Simulation summary

When a (010)-oriented surface of MgCd2Se3 (Imm2, no. 44) (19.2 Å film) is calculated with N12, the ionization potential (IP) is 5.71 eV.
When a neutral vacancy on the hydrogen sublattice in SrHOI (C2/m, no. 12) (32-atom cell, from the pure elements) is calculated with PBEsol, the E_f is 3.02 eV.
When an indium dopant on a silver site in SrLa2Ag2Al7 (C2/m, no. 12) (1 in 6) is calculated with PBEsol, the DOS near EF (about ±0.4 eV) is 0.403 states/eV per atom.
We ran r2SCAN on a bismuth dopant on a hafnium site in Ca2HfO4 (Pbam, no. 55) (1 in 4) (remark: doubtful) and found that its substitution energy is 8.54 eV.
When AgCuIn2Te4 (I-42m, no. 121) is calculated with LDA (remark: doubtful: it includes the strain energy of another functional's geometry), the heat of formation is -0.13 eV per atom.
When MnFe2Ni2 (P4/mmm) is calculated with MACE-MPA-0 (machine-learned potential) (remark: doubtful: it relaxed to a cell whose proportions differ from the given one's by over 8%), the heat of formation is -0.01 eV per atom.
We ran HSE06 on Ca3Nb3Ir6Al2Zn (F222, no. 22) (remark: doubtful: it includes the strain energy of another functional's geometry) and found that its heat of formation is -0.63 eV per atom.
We ran HSE06 on MgIn2Ga2 (P4/mbm, no. 127) (remark: doubtful: it includes the strain energy of another functional's geometry) and found that its heat of formation is 0.00 eV per atom.
We ran r2SCAN on neutral copper on the rhodium site (next to 4 Al and 4 Cu) in Rh4CuAl3 (Pmmm, no. 47) (32-atom cell) and found that its mean outward relaxation of the nearest neighbours around the defect is -0.008 Å and its greatest distance moved by any host atom is 0.041 Å.
We ran HSE06 on Pt2CuAl3 (P-4m2) and found that its DOS near EF (about ±0.4 eV) is 0.318 states/eV per atom.
We ran WC on a lead dopant on an aluminum site in Ba2Mg3Al (R-3m, no. 166) (1 in 4) and found that its DOS near EF (about ±0.4 eV) is 0.803 states/eV per atom.
We ran HSE06 on a (010)-oriented film of TaRu (about 10 Å thick, with Co for the outermost Ru) and found that its DOS near EF (about ±0.2 eV) is 0.417 states/eV per atom, its near-EF spin polarization is -7.60 % and its maximum local spin moment is 1.646 μ_B.